TaW4Cr4 (I4/mmm) by SevenNet-0 (machine-learned potential) => bulk modulus B 270 GPa
fluorite titania (Fm-3m) by vdW-DF2 => bulk modulus B 227 GPa [measured: TiO2 (rutile, P42/mnm): bulk modulus = 203 GPa (isothermal, pressure derivative assumed 4, static compression)]
Ag2CdBr2I2 (P1) by GFN1-xTB (tight binding) => bulk modulus B 12 GPa
FeCo4Ni2 (R3m) by SevenNet-0 (machine-learned potential) => bulk modulus B 223 GPa